{"formula": "monoclinic HfO₂", "sg": "P2₁/c, #14", "case": "complex of substitutional niobium on the hafnium site and substitutional indium on the hafnium site, charge -1, spin 1/2, about C1 symmetry, nucleus: In with 7 O at 2.12 to 2.39 Å, part of the defect, 3.84 Å from the atom with the most spin", "xc": "r²SCAN on HSE06 geometries", "quadrupole coupling eQVzz/h of ¹¹⁵In [MHz]": -68.7, "net spin on the atom (in its Voronoi cell) [electrons]": 0.005}
{"formula": "cubic In₂O₃", "case": "complex of substitutional magnesium on the indium site and substitutional aluminum on the indium site, charge 0, spin 1/2, on the In site with 6 O at a mean 2.18 Å and the In site with 6 O at a mean 2.19 Å, about C1 symmetry, nucleus: In with 6 O at 2.12 to 2.26 Å, 2.26 Å from the atom with the most spin", "xc": "HSE06 hybrid DFT", "remark": "a lower, rearranged state exists", "quadrupole coupling eQVzz/h of ¹¹⁵In [MHz]": -171, "field-gradient asymmetry η": 0.38, "net spin on the atom (in its Voronoi cell) [electrons]": -0.007, "net s spin on the atom (in its PAW sphere) [electrons]": -0.004, "net p spin on the atom (in its PAW sphere) [electrons]": -0.005}